DFT results

compound; system; method; remark; result
bare β-Si3N4(10-10); Cl atom (bonded to H, and to Si of the surface) of intact adsorbed HCl, coverage 0.76 per nm²; PBEsol ΔSCF on r2SCAN+rVV10 geometries; "its lab check passed, but had no case like this; at best metastable, as a reacted form is lower; less sure, as electrons probably drifted into a level that the hole pulls down"; core-level Cl 2p3/2 binding energy (from the vacuum level of the adsorbate-free surface, calibrated to one measured line) 207.98 eV
pristine W(110); "Cl atom (in AlCl2; bonded to Al) of the adsorbed product of the step AlCl3 → AlCl2* + Cl*, surface coverage 0.88 nm⁻²"; RPBE ΔSCF on r2SCAN+rVV10 geometries; "its lab check passed, but had no case like this; the product may have lower forms"; core-level Cl 2p3/2 binding energy (from the Fermi level, calibrated to one measured line) 198.47 eV